Simulation summary

When B diffusion along the Σ11 (113)[1-10] symmetric tilt grain boundary in fcc Rh is calculated with RPBE (remark: the same calculation in r2SCAN missed its lab check), the energy penalty for substitutional occupancy by B relative to its most stable state there is 1.55 eV and the energy difference between interstitial B and the most stable state of B there is 0.00 eV.